First-principles data

Formula, Symmetry, Case, Theory, Remark, Substitution energy [eV]
orthorhombic MgGeN₂, "Pna2₁, #33", "substitutional palladium on the germanium site, on 1 of 8 sublattice sites", LDA, doubtful: it includes the strain energy of another functional's geometry, 5.60
ordered Ga₀.₅Al₀.₅N, "R3m, #160", "substitutional carbon on the nitrogen site (next to 1 Al and 3 Ga), on 1 of 16 sublattice sites", r2SCAN, -, 3.96
Ti2Ta2Ru3Cu, R3m, "Pt substituting for Cu, 1 in 4", PET-OMat-S (machine-learned potential), -, -1.06
beta-Sr₂SiO₄, "P2₁/c, #14", "substitutional silver on the strontium site (8-fold site), on 1 of 8 sublattice sites", BLYP, doubtful: it includes the strain energy of another functional's geometry, 7.28
Sc4In2AlN7, C2/m, "Ti substituting for Sc (site 2 of 2), 1 in 8", PBEsol, -, 0.81
Sr₃Pt₇Au₂, "C2/m, #12", "substitutional indium on the gold site, on 1 of 6 sublattice sites", r²SCAN+SOC, doubtful: it includes the strain energy of another functional's geometry, -0.37
ZnCo₂O₄, "I4₁/amd, #141", "substitutional nickel on the cobalt site, on 1 of 8 sublattice sites", PBEsol, -, 0.87
Hf₂Zr₂NbS₁₀, "P3m1, #156", "substitutional iodine on the sulfur site (site 4 of 10), on 1 of 30 sublattice sites", HSE06+D3(BJ), doubtful: it includes the strain energy of another functional's geometry, 0.75
Nb₅W₄, "I4/mmm, #139", "substitutional hafnium on the niobium site (8-fold site), on 1 of 15 sublattice sites", r²SCAN+SOC, -, 0.35
GeBi₄Te₇, "P3̄m1, #164", "substitutional molybdenum on the germanium site, on 1 of 4 sublattice sites", rVV10, -, 1.74
ZnSiSb₂, "I4̄2d, #122", "substitutional phosphorus on the antimony site, on 1 of 32 sublattice sites", PBEsol, -, -0.40
Pt₅SnSb, "P4/mmm, #123", "substitutional silicon on the antimony site, on 1 of 4 sublattice sites", PBEsol, -, -1.04
YBO2Se, Cmc21, "Cl substituting for O (next to 2 B), 1 in 12", mBEEF, doubtful: it includes the strain energy of another functional's geometry, 6.90
chalcopyrite ZnSnAs2, I-42d, "S substituting for As, 1 in 16", r2SCAN, -, 0.13
famatinite Cu₃SbS₄, "I4̄2m, #121", "substitutional bismuth on the antimony site, on 1 of 4 sublattice sites", BEEF-vdW, -, 0.16
skippenite (Bi₂Se₂Te), -, "substitutional aluminum on the bismuth site, on 1 of 14 sublattice sites", HSE06, doubtful: it includes the strain energy of another functional's geometry, -0.78
Zr₂CoNiSb₂, "Fdd2, #43", "substitutional platinum on the cobalt site, on 1 of 4 sublattice sites", r2SCAN, -, -0.29
calcium titanate-type MgAl₂O₄, -, "substitutional nickel on the magnesium site, on 1 of 6 sublattice sites", r2SCAN, -, 4.11
ordered LaAs₀.₅Sb₀.₅, "R3̄m, #166", "substitutional tin on the antimony site, on 1 of 7 sublattice sites", OFR2, doubtful: it includes the strain energy of another functional's geometry, 1.72
Ti₅Al₂C₂N, "R3̄m, #166", "substitutional hafnium on the titanium site (next to 3 C), on 1 of 20 sublattice sites", SOGGA, doubtful: it includes the strain energy of another functional's geometry, 0.31
V₄Mo₃Co, "P4/mmm, #123", "substitutional niobium on the molybdenum site (8-fold site), on 1 of 12 sublattice sites", PET-OMat-S (machine-learned potential), -, 0.39
CuAu-type CuInS₂, -, "substitutional iron on the copper site, on 1 of 8 sublattice sites", PBEsol, -, 0.91
thortveitite (Sc2Si2O7), C2/m, "As substituting for Si, 1 in 8", HSE06, -, 7.32
GdCoSi3, I4mm, "Al substituting for Si (5-fold site), 1 in 15", SevenNet-0 (machine-learned potential), -, 0.24